ZrTiSi2O8 (P1) was studied in PBEsol (remark: doubtful: the cell and its end members may not have kept one structure), where its mixing energy relative to TiSiO4 and ZrSiO4 in the C2 structure equals 15.33 meV atom⁻¹.